DFT results

rhombohedral RhAgS₂ (R-3m, #166) was studied in r²SCAN, where its n-type DOS effective mass equals 1.1 m0, its effective density of states in the conduction band at 300 K equals 2.8e+19 cm^-3, its energy offset of the second conduction band from the first equals 1.91 eV, its effective mass of a hole (m*h) equals 1.3 m0, its valence-band density-of-states effective mass equals 5.7 m0 and its valence band effective density of states Nv at 300 K equals 3.4e+20 cm^-3.
orthorhombic MgSi₂B₁₂ (Pnma, #62) was studied in r²SCAN, where its n-type DOS effective mass equals 1.2 m0, its effective density of states in the conduction band at 300 K equals 3.3e+19 cm^-3, its energy offset of the second conduction band from the first equals 0.19 eV, its effective mass of a hole (m*h) equals 1.5 m0, its valence-band density-of-states effective mass equals 3.9 m0 and its valence band effective density of states Nv at 300 K equals 1.9e+20 cm^-3.